First-principles data

[HSE06 (relaxed in HSE06)] one N atom replacing one O atom in a-InGaZnO4, O site originally coordinated by two Ga (1.88, 1.96 Å), one Zn (2.08 Å) and one In (2.28 Å) (remark: a learned potential made the glass; not checked against measurements, and a related check on crystals missed; one site in one model; includes a lasting rearrangement of the glass): donor level (0/+1) below Ec = 0.33 eV, transition level (−1/+1) above Ev = 1.96 eV, donor level (0/+1) above Ev = 2.35 eV
[HSE] 3R-molybdenum disulfide [R3m], interstitial Ru atom (Ru_{i}) (remark: a lower state may be missing; less sure for a partly filled d or f shell; a charge may not be stable; this method missed its lab check): double acceptor level (−2/−1) below Ec = 0.14 eV
[DD-PBE0] oxygen vacancy (V_O) in amorphous indium tin oxide with In:Sn = 1:1, site average (remark: a learned potential made the glass; not checked against measurements; some of its traps are shallow in r2SCAN, and may ionise in a larger cell): transition level (0/+2) below Ec = -0.09 eV, depth of the ε(+2/0) transition level below the CBM, after any downhill hop at each charge = -0.21 eV, (+2/0) level depth below EC, both charge states fixed at one site = 0.17 eV
[HSE] interstitial H in amorphous In-Sn-Zn-O with an In:Sn:Zn atomic ratio of 4:1:1, mean over samples (remark: a learned potential made the glass; not checked against measurements; the RPA puts such levels lower in energy): Ec − E(+1/-1) between the ground-state sites of the two charge states (q = -1: hydride only) = -1.36 eV